Computed values

rhombohedral SnKS2 (No. 166) | r²SCAN | D(E) averaged from about 0.2 eV below to about 0.2 eV above EF 0.756 states/eV per atom | mean magnitude of the group velocity on the Fermi surface 2.457 10⁵ m/s